Simulation summary

amorphous Al75La25 oxide | r2SCAN+rVV10 (remark: a learned potential made the glass) | high-frequency dielectric constant ε_∞ 3.21 | zero-frequency dielectric constant 13.2
amorphous Si-Al-O-N (cation ratio Si:Al = 62:38, N/(N+O) = 0.43) | r2SCAN+rVV10 (remark: a learned potential made the glass) | high-frequency dielectric constant ε_∞ 3.20 | zero-frequency dielectric constant 7.70
amorphous Sn–As–Te–Se (14 at.% Sn, 5 at.% As, 9 at.% Te and 72 at.% Se) | r2SCAN+rVV10 (remark: a learned potential made the glass) | high-frequency dielectric constant ε_∞ 8.80 | zero-frequency dielectric constant 13.0
amorphous Al52Si35Ta13 oxide | r2SCAN+rVV10 (remark: a learned potential made the glass) | high-frequency dielectric constant ε_∞ 2.74 | zero-frequency dielectric constant 7.52
amorphous indium gallium zinc oxide (In0.4Ga0.32Zn0.28O1.36) | r2SCAN+rVV10 (remark: a learned potential made the glass) | high-frequency dielectric constant ε_∞ 4.17 | zero-frequency dielectric constant 14.1
amorphous B54Si46 oxide | r2SCAN+rVV10 (remark: a learned potential made the glass) | high-frequency dielectric constant ε_∞ 2.10 | zero-frequency dielectric constant 3.46
amorphous Al45B27Si23Ba5 oxide | r2SCAN+rVV10 (remark: a learned potential made the glass; the cells have voids) | high-frequency dielectric constant ε_∞ 2.44 | zero-frequency dielectric constant 6.36
amorphous Al41Si26Mg19Sr14 oxide | r2SCAN+rVV10 (remark: a learned potential made the glass) | high-frequency dielectric constant ε_∞ 2.64 | zero-frequency dielectric constant 7.97
amorphous LaTeOx (La:Te = 27:73) | r2SCAN+rVV10 (remark: a learned potential made the glass) | high-frequency dielectric constant ε_∞ 4.17 | zero-frequency dielectric constant 20.9
amorphous Si81N12O7 at 2.475 g/cm³ | r2SCAN+rVV10 (remark: a learned potential made the glass) | high-frequency dielectric constant ε_∞ 15.5 | zero-frequency dielectric constant 18.2
amorphous SiLaBOx (Si:La:B = 50:33:17) | r2SCAN+rVV10 (remark: a learned potential made the glass) | high-frequency dielectric constant ε_∞ 2.89 | zero-frequency dielectric constant 10.4
amorphous Si75La25 oxynitride with 67% N | r2SCAN+rVV10 (remark: a learned potential made the glass) | high-frequency dielectric constant ε_∞ 4.09 | zero-frequency dielectric constant 13.3
amorphous InMgOx (In:Mg = 85:15) | r2SCAN+rVV10 (remark: a learned potential made the glass) | high-frequency dielectric constant ε_∞ 4.33 | zero-frequency dielectric constant 14.6
amorphous Hf62Si38 oxynitride with 11% N | r2SCAN+rVV10 (remark: a learned potential made the glass) | high-frequency dielectric constant ε_∞ 3.74 | zero-frequency dielectric constant 13.2
amorphous SnMgSiOx (Sn:Mg:Si = 59:21:20) | r2SCAN+rVV10 (remark: a learned potential made the glass) | high-frequency dielectric constant ε_∞ 3.56 | zero-frequency dielectric constant 11.8
amorphous TiLaSiHfOx (Ti:La:Si:Hf = 44:22:20:14) | r2SCAN+rVV10 (remark: a learned potential made the glass) | high-frequency dielectric constant ε_∞ 4.12 | zero-frequency dielectric constant 18.4
amorphous AsSeS (atomic ratio As:Se:S = 10:60:30) | r2SCAN+rVV10 (remark: a learned potential made the glass) | high-frequency dielectric constant ε_∞ 6.60 | zero-frequency dielectric constant 8.03
amorphous HfTaOx (Hf:Ta = 51:49) | r2SCAN+rVV10 (remark: a learned potential made the glass) | high-frequency dielectric constant ε_∞ 4.43 | zero-frequency dielectric constant 19.2
amorphous Al58Si42 oxynitride with 18% N | r2SCAN+rVV10 (remark: a learned potential made the glass) | high-frequency dielectric constant ε_∞ 2.80 | zero-frequency dielectric constant 7.02
amorphous Nb44Ti38W11Si7 oxide | r2SCAN+rVV10 (remark: a learned potential made the glass) | high-frequency dielectric constant ε_∞ 4.53 | zero-frequency dielectric constant 21.3
amorphous Zr77Al23 oxide | r2SCAN+rVV10 (remark: a learned potential made the glass) | high-frequency dielectric constant ε_∞ 4.30 | zero-frequency dielectric constant 19.8
amorphous B56Si23Ca21 oxide | r2SCAN+rVV10 (remark: a learned potential made the glass; the cells have voids) | high-frequency dielectric constant ε_∞ 2.44 | zero-frequency dielectric constant 5.73
amorphous hafnium titanium silicon oxide (Ti/(Hf+Ti+Si) = 0.31, Si/(Hf+Ti+Si) = 0.1) | r2SCAN+rVV10 (remark: a learned potential made the glass) | high-frequency dielectric constant ε_∞ 4.42 | zero-frequency dielectric constant 19.3
amorphous (Hf0.6Zr0.4)O2 | r2SCAN+rVV10 (remark: a learned potential made the glass) | high-frequency dielectric constant ε_∞ 4.54 | zero-frequency dielectric constant 22.2
amorphous silicon titanium oxide (Ti/(Si+Ti) = 0.25) | r2SCAN+rVV10 (remark: a learned potential made the glass) | high-frequency dielectric constant ε_∞ 2.56 | zero-frequency dielectric constant 5.30
amorphous indium tin oxide (In0.6Sn0.4O1.7) | r2SCAN+rVV10 (remark: a learned potential made the glass) | high-frequency dielectric constant ε_∞ 4.44 | zero-frequency dielectric constant 16.1
amorphous Hf50Si40Nb10 oxide | r2SCAN+rVV10 (remark: a learned potential made the glass) | high-frequency dielectric constant ε_∞ 3.43 | zero-frequency dielectric constant 12.4
amorphous SiBaNbOx (Si:Ba:Nb = 48:29:23) | r2SCAN+rVV10 (remark: a learned potential made the glass) | high-frequency dielectric constant ε_∞ 2.96 | zero-frequency dielectric constant 12.2
amorphous As–Te–Se (31 at.% As, 11 at.% Te and 58 at.% Se) | r2SCAN+rVV10 (remark: a learned potential made the glass) | high-frequency dielectric constant ε_∞ 9.37 | zero-frequency dielectric constant 17.3
amorphous Zr-Y-O-N (cation ratio Zr:Y = 88:12, N/(N+O) = 0.23) | r2SCAN+rVV10 (remark: a learned potential made the glass) | high-frequency dielectric constant ε_∞ 5.38 | zero-frequency dielectric constant 24.8
amorphous Al-Mg-O-N (cation ratio Al:Mg = 80:20, N/(N+O) = 0.09) | r2SCAN+rVV10 (remark: a learned potential made the glass) | high-frequency dielectric constant ε_∞ 2.90 | zero-frequency dielectric constant 8.90
amorphous germanium zirconium hafnium oxide (Zr/(Ge+Zr+Hf) = 0.4, Hf/(Ge+Zr+Hf) = 0.2) | r2SCAN+rVV10 (remark: a learned potential made the glass) | high-frequency dielectric constant ε_∞ 3.90 | zero-frequency dielectric constant 15.0